Computed values

In₃Ir₂, slab cut parallel to the (0001) plane, about 11 Å thick, with Cd for the outermost In by HISS -> density of states within about 0.2 eV of the Fermi level 0.308 states/eV per atom
CuAuSrSi₂ in #119, (100) face, 4.2 Å film by DFT (PBEsol) -> density of states within about 0.2 eV of the Fermi level 0.561 states/eV per atom
Ti₂CaN₃ in #71, (010) face, 8.3 Å film by mBEEF -> density of states within about 0.2 eV of the Fermi level 0.352 states/eV per atom
NiAgSe3 in C2/m, (010) surface, 11.6 Å film by hybrid DFT (HSE06) -> density of states within about 0.2 eV of the Fermi level 0.320 states/eV per atom
AlScGe in #139 by r2SCAN+rVV10 -> density of states within about 0.2 eV of the Fermi level 0.374 states/eV per atom
Ni2HfSi in Pmma, (001) surface, 12.1 Å film by DFT (PBEsol) -> density of states within about 0.2 eV of the Fermi level 0.749 states/eV per atom
HfPd4Zn5 in P4/mmm, (101) surface, 12.1 Å film by HSE12 -> density of states within about 0.2 eV of the Fermi level 0.281 states/eV per atom
HgTm in #221 by optPBE-vdW -> density of states within about 0.2 eV of the Fermi level 4.031 states/eV per atom, mean Fermi velocity 0.956 10⁵ m/s, spin polarisation near the Fermi level -86.18 %, largest spin moment on one atom 1.252 μB
Sn₂AgNi₃Sb in #8, (010) face, 6.2 Å film by DFT (LDA) -> density of states within about 0.2 eV of the Fermi level 0.557 states/eV per atom
Ru₃TaSi₂ in #123, (110) face, 8.2 Å film by DFT (PBEsol) -> density of states within about 0.2 eV of the Fermi level 0.565 states/eV per atom
CrMo, slab cut parallel to the (110) plane, about 10 Å thick, with Ti for the outermost Cr by DFT (PBEsol) -> density of states within about 0.2 eV of the Fermi level 0.789 states/eV per atom
YNi4Sn6 in I-42m, (100) surface, 10.1 Å film by DFT (PBEsol) -> density of states within about 0.2 eV of the Fermi level 0.580 states/eV per atom
Ti2NbCN2 in I4mm, (100) surface, 4.6 Å film by DFT (r2SCAN) (remark: doubtful) -> density of states within about 0.2 eV of the Fermi level 0.445 states/eV per atom
AlAgY in #189, (10-10) face, 18.6 Å film by r2SCAN+SOC -> density of states within about 0.2 eV of the Fermi level 0.652 states/eV per atom
Al₂Cu₃Co₂ in #160, (11-20) face, 6.5 Å film by r2SCAN+rVV10 -> density of states within about 0.2 eV of the Fermi level 0.437 states/eV per atom, largest spin moment on one atom 2.111 μB
AlRh₂Ta in #123, (110) face, 6.1 Å film by HSE03 (remark: doubtful) -> density of states within about 0.2 eV of the Fermi level 0.485 states/eV per atom
BaSbAs in P3m1, (11-20) surface, 9.6 Å film by rev-vdW-DF2 -> density of states within about 0.2 eV of the Fermi level 0.532 states/eV per atom
YPd2Sn in P63/mmc, (10-10) surface, 7.8 Å film by r2SCAN+SOC -> density of states within about 0.2 eV of the Fermi level 0.690 states/eV per atom
Pd₄W, slab cut parallel to the (001) plane, about 8 Å thick, with Pt for the outermost Pd by rev-vdW-DF2 -> density of states within about 0.2 eV of the Fermi level 0.842 states/eV per atom
RhCuLaGe₂ in #119, (100) face, 4.2 Å film by hybrid DFT (HSE06) -> density of states within about 0.2 eV of the Fermi level 0.276 states/eV per atom
GaMg₂ in #189, (10-10) face, 9.4 Å film by DFT (PBEsol) -> density of states within about 0.2 eV of the Fermi level 0.331 states/eV per atom
C40 TiSi2 in P6222 by r2SCAN-L -> density of states within about 0.2 eV of the Fermi level 0.417 states/eV per atom
Ni₂V₃ in #139 by DFT (PBEsol) -> density of states within about 0.2 eV of the Fermi level 0.933 states/eV per atom
BaZnGa in Pnma, (010) surface, 7.3 Å film by DFT (r2SCAN) -> density of states within about 0.2 eV of the Fermi level 0.746 states/eV per atom
CoZrGe in #129, (001) face, 19.2 Å film by DFT (PBEsol) -> density of states within about 0.2 eV of the Fermi level 0.845 states/eV per atom
Pt₂Nb, slab cut parallel to the (110) plane, about 10 Å thick, with Ta for the outermost Nb by DFT (PBEsol) -> density of states within about 0.2 eV of the Fermi level 0.592 states/eV per atom
TiBaH₄ in #166, (11-20) face, 5.2 Å film by BLYP -> density of states within about 0.2 eV of the Fermi level 0.451 states/eV per atom
InNb₈ in #139, (100) face, 9.8 Å film by hybrid DFT (HSE06) -> density of states within about 0.2 eV of the Fermi level 0.868 states/eV per atom
AlCu₂Co₂ in #166, (10-11) face, 4.4 Å film by HSEsol -> density of states within about 0.2 eV of the Fermi level 0.314 states/eV per atom, spin polarisation near the Fermi level -18.51 %, largest spin moment on one atom 1.997 μB
Co2GaAl in Fm-3m, (110) surface, 6.0 Å film by DFT (PBEsol) -> density of states within about 0.2 eV of the Fermi level 0.930 states/eV per atom
Cu₇Rh₃ in #12, (110) face, 10.5 Å film by DFT (PBEsol) -> density of states within about 0.2 eV of the Fermi level 1.047 states/eV per atom
AlGaAu₂Ca in #129, (100) face, 6.5 Å film by DFT (PBEsol) (remark: doubtful) -> density of states within about 0.2 eV of the Fermi level 0.461 states/eV per atom